1. SrYSi4 in I-4m2, on the lattice of SrYAl4: DFT-HSE06 DOS within ~0.2 eV of E_F 0.341 states/eV per atom
2. trigonal Cu3Te2 in No. 164: rMS-RPBEl DOS within ~0.2 eV of E_F 0.331 states/eV per atom
3. Mg4Zn3In in P4/mmm: DFT-r2SCAN DOS within ~0.2 eV of E_F 0.309 states/eV per atom
4. orthorhombic AlMg2Pd2 in No. 71, uniaxially strained by +0.5% along [001]: DFT (LDA) DOS within ~0.2 eV of E_F 0.362 states/eV per atom, strain energy E_s 0.085 meV atom⁻¹, stress along the uniaxial loading direction (positive for tension) 0.442 GPa